First-principles data

When valence-band holes in tetragonal Cu2GaAlSe4 (I-4) is calculated with HSE06 + SOC, the thermoelectric power (TEP) at 600 K with doping of 1e+18 per cubic centimetre is 624 μV K⁻¹, the thermoelectric power (TEP) at 600 K with doping of 1e+19 per cubic centimetre is 428 μV K⁻¹, the thermoelectric power (TEP) at 600 K with doping of 1e+20 per cubic centimetre is 247 μV K⁻¹ and the thermoelectric power (TEP) at 600 K with doping of 1e+21 per cubic centimetre is 115 μV K⁻¹. When Na2PtTeO6 (P-31c) is calculated with r²SCAN, the highest phonon frequency ω_max is 670 cm-1, the highest longitudinal-optic mode frequency at the Brillouin zone centre is 669 cm-1, the average phonon frequency is 369 cm-1, the Debye temperature from the mean phonon frequency is 708 K, the largest gap in the phonon spectrum is 129 cm-1 and the vibrational zero-point energy is 68.6 meV/atom. We ran r²SCAN on cubic KSi (P-43n) (evaluated at temperature T = 300 K) and found that its κ_L is 0.68 W/(m·K), its lattice thermal conductivity κ_l in the absence of isotopic disorder is 0.68 W/(m·K), its phonon thermal conductivity for a grain size of 100 nm is 0.57 W/(m·K), its lattice contribution to the thermal diffusivity is 0.56 mm²/s, its isochoric heat capacity per unit volume is 1.22 MJ/(m³ K) and its heat-capacity-weighted anharmonic linewidth (% of frequency) is 3.6. When hexagonal Ce3(BO3)2Cl3 (P6_3/m) is calculated with r2SCAN+U (remark: without LO-TO splitting), the highest Γ-point phonon frequency is 1325 cm-1.